r2SCAN+SOC predicts that Hf4Ga3Al in Pmm2 has an average volume per atom of 18.6 A^3/atom.